Computed values

compound  symmetry  system  method  result
Al2Ga2PSb3  P1, No. 1  P1 ordering, 42% unlike pairs  B3LYP  theoretical band gap E_g 1.4 eV
SnZnNa2Se4  I-42m, No. 121  at 2 gigapascals  revTPSS  V/N 22 Å3/atom
TaLiO2  R3m, No. 160  -  PBEsol  V/N 10 Å3/atom
RhLiRb2F6  Fm-3m, No. 225  -  r2SCANh  theoretical minimum vertical band gap 3.745 eV; median energy of optical transitions 15.14 eV
ZrSi2  Cmcm  +2% biaxial strain in the (010) plane  PBEsol  DOS near E_F (about ±0.2 eV) 0.245 states/eV per atom; strain energy 11.88 meV per atom; half-trace of the in-plane stress tensor (compression negative) 5.683 GPa
Ag2MgSiTe4  I-42m, No. 121  -  HSE06  V/N 31 Å3/atom
AgAuCl6  P312, No. 149  -  SevenNet-0 (machine-learned potential)  V/N 25 Å3/atom
Ta5Sb  P-62m, No. 189  -  WC  DOS near E_F (about ±0.2 eV) 0.948 states/eV per atom